DFT results

r2SCAN gives Hf2IrGa3 (R-3m) a formation energy of -0.62 eV/atom.
r2SCAN gives Rb2BaZn2S4 (P-1) (P-1 order with 50% unlike pairs) a formation energy of -1.41 eV/atom.